Bi3NbO7 (C2221) by HSE06 with spin-orbit coupling where it matters, over all directions -> electron effective mass 0.80 m_e
LaSc2N3 (P-3m1) by HSE06 hybrid DFT -> volume 13 Å³/atom
Y4Pt3Si (P21/m), neutral Y vacancy by r2SCAN meta-GGA -> change of the net moment by a vacancy 0.00 μB
sulvanite Cu3NbTe4 (P-43m) by HSEsol -> calculated least direct gap 2.04 eV, calculated band gap with spin-orbit coupling 1.46 eV, density 6.36 g/cm³, energy above competing phases -67 meV/atom
Nb10Ge7 (P-31m), O interstitial by r2SCAN meta-GGA -> binding energy of one added O atom 1.95 eV, volume that one added O atom takes up 5.9 Å³, change of the cell's net moment with one O atom added 0.00 μB
magnesium oxide (MgO) by HISS -> calculated band gap by HISS 7.81 eV, calculated excess of the least direct gap over the band gap by HISS 0.00 eV [measured: band gap 7.5 eV (rocksalt, approximate value)]
ScNbP (Pnma), Cu interstitial by r2SCAN meta-GGA -> volume that one added Cu atom takes up 15.9 Å³, change of the cell's net moment with one Cu atom added 0.00 μB
GeSeS (P2_1/c) by HSE06 hybrid DFT -> calculated band gap 2.9 eV
KGdCu2P2 (P-3m1) by r2SCAN meta-GGA (remark: the magnetic order is undecided) -> magnetic moment 1.2 μB/atom
MgNiSnO4 (Imma) by r2SCAN meta-GGA -> largest atomic moment 1.65 μB, magnetisation 0.00 T, lead of parallel spins over the best other order -5 meV per magnetic atom
WSi (P4/nmm) by r2SCAN meta-GGA -> formation energy -0.2 eV/atom
Li3HoP2 (P-3m1) by r2SCAN meta-GGA -> electronic permittivity by r2SCAN 10.02